| Compound | Space group | System | Method | Remark | Result |
|---|---|---|---|---|---|
| Cl on O's site in amorphous InGaZnO4 (cooled at 270 K/ps) | - | at an O site originally bonded to Ga at 1.84 Å, Zn at 2.05 Å, In at 2.14 Å, Zn at 2.18 Å, Fermi level at the conduction band minimum, against ½Cl2 and ½O2 | DD-PBE0 | a learned potential made the glass; not checked against measurements; one site in one model | defect formation energy, q = +1 3.05 eV; defect formation energy, q = -1 3.11 eV |
| α-quartz silica | P3<sub>2</sub>21, No. 154 | Ge–H defect pair (Ge<sub>Si</sub>–H<sub>i</sub>), charge 0, spin 1/2, about C1 symmetry | DD-PBE0 on HSE06 geometries | this charge is never the stable one | total spin population on the Ge atoms 0.56 electrons; total spin population on the H atoms 0.00 electrons; total spin population on the O atoms 0.43 electrons; total spin population on the Si atoms 0.01 electrons |